- tetragonal ordered Sn0.25Ge0.75 in #115, +2.25% shear deformation between [110] and [001]: r2SCAN mean distance to the nearest neighbour 2.521 Å, shortest distance from Sn to its first shell of neighbours 2.612 Å, longest distance from Sn to its first shell of neighbours 2.629 Å
- tetragonal MgY2ScAs in #123: SCAN+rVV10 volume 29.6 Å³/atom